compound  space group  system  method  remark  result
Sn2CuAu2Co  Immm, no. 71  -  TASK  not the ground state; doubtful: the run may have ended in a false, metastable or unconverged electronic or spin state  net magnetic moment μ 0.26 μB per atom
PN2F5  P1, no. 1  at 1.5 GPa  SevenNet-l3i5+D3(BJ) (machine-learned potential)  doubtful: it relaxed to a cell whose proportions differ from the given one's by over 8%; without LO-TO splitting  maximum zone-center phonon frequency (no LO-TO splitting) 2344 cm⁻¹
Zr2InC  R-3m  -  LDA (VWN)  -  calculated E_gap 0.00 eV
PbMg6O8  Fm-3m, no. 225  -  PBEsol+D3(BJ)  without LO-TO splitting  maximum zone-center phonon frequency (no LO-TO splitting) 604 cm⁻¹
Al3In2N5  R3m, no. 160  -  DSH+SOC  -  calculated E_gap 2.50 eV
AgPdMg2  P4/mmm, no. 123  -  DFT (PBEsol)  -  stiffness matrix element C33 96.77 GPa; stiffness matrix element C44 58.91 GPa; Voigt-Reuss-Hill Poisson ratio ν_VRH 0.339; polycrystalline longitudinal elastic wave velocity vl 4.400 km s⁻¹; transverse acoustic velocity vT in polycrystalline form 2.173 km s⁻¹; elastic-constant Debye temperature TD 284.6 K
WMnF6  R-3, no. 148  -  DFT (PBEsol)  -  minimum optical phonon frequency ω_min at the Γ point (imaginary modes negative) 50.73 cm⁻¹
CrNbN  P4/nmm, no. 129  sheared by +4.5% between the [100] and [001] axes  AM05  -  electronic DOS in a window of about ±0.2 eV centered on the Fermi energy 0.396 states/eV per atom; energy relative to the unstrained structure 8.421 meV atom⁻¹; tangential stress 5.439 GPa
NbGe2 (niobium digermanide)  I4/mmm, no. 139  -  PET-OMAD-S (machine-learned potential)  without LO-TO splitting  maximum zone-center phonon frequency (no LO-TO splitting) 205 cm⁻¹
InLu5  P4/mmm, no. 123  -  PBEsol+SOC  -  electronic DOS in a window of about ±0.2 eV centered on the Fermi energy 1.056 states/eV per atom
Os2Ca2Ge2C  C2/m, no. 12  -  DFT-LDA  -  electronic DOS in a window of about ±0.2 eV centered on the Fermi energy 0.347 states/eV per atom
Y2La3Mg  P4/mmm, no. 123  -  vdW-DF2  -  electronic DOS in a window of about ±0.2 eV centered on the Fermi energy 1.581 states/eV per atom
ZrSc2Ba3S7O2  C2/m, no. 12  -  DFT (r2SCAN)  -  D_calc 4.174 g/cm3; average nearest-neighbor distance 2.493 angstrom; a-axis lattice constant 11.04 angstrom; lattice parameter b 7.213 angstrom; cell parameter along the c axis 8.549 angstrom; conventional unit cell angle β 96.84 deg
Ga2Pd2YBa  P-3m1, no. 164  -  DFT (PBEsol)  -  ρ(300 K) 40.4 μΩ cm
Bi4PtPd3Gd4  P-43m, no. 215  -  PET-OMat-S (machine-learned potential)  -  atomic volume 25.9 Å3/atom
AlB2N2P  I-4m2, no. 119  -3% strain applied along the [110] axis  DFT (r2SCAN)  -  energy relative to the unstrained structure 8.394 meV atom⁻¹; uniaxial tensile stress (negative in compression) -9.409 GPa
Ru3Nb  P6_3/mmc, no. 194  -  DFT (PBEsol)  -  electronic DOS in a window of about ±0.2 eV centered on the Fermi energy 1.322 states/eV per atom
BaSrCa2O8  C2/m  -  evGW0@r2SCAN  -  calculated E_gap 5.79 eV
Cs2YLuS4  P-3m1  -  hybrid DFT (HSE06)  -  calculated E_gap 3.10 eV
NbTiLa2Ge2  P-4m2, no. 115  -  DFT (r2SCAN)  -  atomic volume 23.8 Å3/atom
CsKAgAs  Ama2  -  HLE16  -  calculated E_gap 1.87 eV
Zn3CdSeTe3  Pmm2, no. 25  -  r2SCAN+rVV10  -  atomic volume 28.1 Å3/atom
ZnSn2Pb3Te6  C2/m, no. 12  -  DFT (PBEsol)  doubtful: differences from other cells or methods may come from unequal k-meshes, smearings or other settings; without LO-TO splitting  maximum zone-center phonon frequency (no LO-TO splitting) 122 cm⁻¹
Nb3TaCN  Imm2, no. 44  -  DFT (r2SCAN)  -  electronic DOS in a window of about ±0.2 eV centered on the Fermi energy 0.743 states/eV per atom; orientationally averaged unscreened plasma frequency 3.445 eV; (ρλ)_avg over directions 12.40 10⁻¹⁶ Ω m²